DFT results

Q: What does DFT (r2SCAN) give for Sc8In (space group I4/mmm, No. 139)?
A: The formation energy is -0.11 eV/atom.

Q: What does r²SCAN+SOC give for SrAuZn2Sn (space group I4mm, No. 107)?
A: The volume is 22.6 Å³/atom.

Q: What does DFT (PBEsol) give for LiTiPtTl (space group F-43m)?
A: The calculated band gap is 0.93 eV.

Task: estimate the MS-PBEl result for Hf4N (space group Cmmm, No. 65).
Answer: volume 18.3 Å³/atom

Task: estimate the DFT (r2SCAN) result for CGe2Si2 (space group Imm2, No. 44).
Answer: density of states within about 0.2 eV of the Fermi level 0.034 states/eV per atom

Task: estimate the rMS-RPBEl result for ordered Mg0.75Zn0.25O (space group P4/mmm, No. 123).
Answer: formation energy -2.23 eV/atom

Task: estimate the DFT (r2SCAN) result for CoGe2 (space group Cmce, No. 64) ((100) plane strained biaxially by +1.5%).
Answer: volume 14.4 Å³/atom

Q: What does optB88-vdW give for Li7TaO6 (space group R3)?
A: The calculated smallest direct gap is 4.615 eV.

Q: What does PET-OMat-S+D3(BJ) (machine-learned potential) give for Li2Ga2S3Se (space group C2, No. 5)?
A: The formation energy is -1.08 eV/atom.

Task: estimate the DFT (r2SCAN) result for anti-Ruddlesden–Popper Ca4Bi2O.
Answer: volume 26.4 Å³/atom

Task: estimate the r²SCAN+D3(BJ)-ATM+SOC result for LaPtIn3 (space group I4mm, No. 107).
Answer: formation energy -0.74 eV/atom

Task: estimate the r²SCAN+D4 result for CaZn2La (space group Fm-3m, No. 225).
Answer: calculated band gap 0.00 eV

Task: estimate the DFT (PBEsol) result for PdAgAl2 (space group P4/mmm, No. 123).
Answer: lowest optical phonon at the zone centre (negative if imaginary) 83.33 cm⁻¹

Q: What does PBEsol+DMFT give for VSe2 (space group P63mc, No. 186) (at the lattice parameters of VS2)?
A: The largest lasting moment of a d shell in the paramagnet is 0.465 μB, the largest instantaneous moment of a d shell is 1.893 μB and the mass enhancement of the quasiparticles is 1.487.

Task: estimate the PET-OMat-S (machine-learned potential) result for La4IrZn3 (space group P4/mmm, No. 123) (remark: without LO-TO splitting).
Answer: highest zone-center phonon frequency 145 cm-1

Q: What does PET-OMat-S (machine-learned potential) give for RuCuAl (space group I4mm)?
A: The lowest optical phonon at the zone centre (negative if imaginary) is 180.3 cm⁻¹.